Simulation summary

We ran r2SCAN+rVV10 on amorphous 78.8SnO2–21.2In2O3 (mol%) (remark: a learned potential made the glass) and found that its amorphous limit of thermal conductivity (Cahill–Pohl) at room temperature is 0.93 W m-1 K-1, its Cahill-Pohl minimum thermal conductivity at high temperature is 1.0 W m-1 K-1, its longitudinal sound speed cL is 5.11 km s⁻¹ and its shear-wave velocity VS is 2.60 km s⁻¹.